First-principles data

VZn3 (space group Fm-3m)
functional: PBEsol+DMFT
largest local d moment surviving at long times in the paramagnet: 2.875 μ_B
highest instantaneous on-site magnetic moment of the d electrons: 3.284 μ_B

Mo2Al (space group Fmmm)
functional: PBEsol+DMFT
largest local d moment surviving at long times in the paramagnet: 0.084 μ_B
highest instantaneous on-site magnetic moment of the d electrons: 1.743 μ_B
ratio of the quasiparticle effective mass to the band mass: 1.106

chromium(III) chloride (CrCl3) (space group R-3c)
functional: PBEsol+DMFT
largest local d moment surviving at long times in the paramagnet: 3.046 μ_B
highest instantaneous on-site magnetic moment of the d electrons: 3.208 μ_B

TaW2VP4 (space group C2)
functional: PBEsol+DMFT
largest local d moment surviving at long times in the paramagnet: 0.227 μ_B
highest instantaneous on-site magnetic moment of the d electrons: 1.834 μ_B
ratio of the quasiparticle effective mass to the band mass: 1.103

NbAuAl2 (space group P4/mmm), -1% isotropic strain within the (100) plane
functional: PBEsol+DMFT
largest local d moment surviving at long times in the paramagnet: 0.102 μ_B
highest instantaneous on-site magnetic moment of the d electrons: 1.727 μ_B
ratio of the quasiparticle effective mass to the band mass: 1.097

Zr6NiGa2 (space group P-62m)
functional: PBEsol+DMFT
largest local d moment surviving at long times in the paramagnet: 0.023 μ_B
highest instantaneous on-site magnetic moment of the d electrons: 1.067 μ_B
ratio of the quasiparticle effective mass to the band mass: 1.012

LiHfRhGe (space group F-43m)
functional: PBEsol+DMFT
largest local d moment surviving at long times in the paramagnet: 0.047 μ_B
highest instantaneous on-site magnetic moment of the d electrons: 1.201 μ_B

gamma′-tetrairon nitride
functional: PBEsol+DMFT
largest local d moment surviving at long times in the paramagnet: 2.741 μ_B
highest instantaneous on-site magnetic moment of the d electrons: 2.904 μ_B

Rb2MnBr4 (space group I4/mmm)
functional: PBEsol+DMFT
remark: not the ground state
largest local d moment surviving at long times in the paramagnet: 4.856 μ_B
highest instantaneous on-site magnetic moment of the d electrons: 4.870 μ_B

ReRhCoSi (space group F-43m)
functional: PBEsol+DMFT
largest local d moment surviving at long times in the paramagnet: 0.727 μ_B
highest instantaneous on-site magnetic moment of the d electrons: 1.514 μ_B
ratio of the quasiparticle effective mass to the band mass: 1.632

Sc2Ru3Ir (space group R-3m)
functional: PBEsol+DMFT
largest local d moment surviving at long times in the paramagnet: 0.139 μ_B
highest instantaneous on-site magnetic moment of the d electrons: 1.555 μ_B
ratio of the quasiparticle effective mass to the band mass: 1.159

BaMnSO (space group P21/m), on the lattice of BaCoSO
functional: PBEsol+DMFT
largest local d moment surviving at long times in the paramagnet: 4.722 μ_B
highest instantaneous on-site magnetic moment of the d electrons: 4.751 μ_B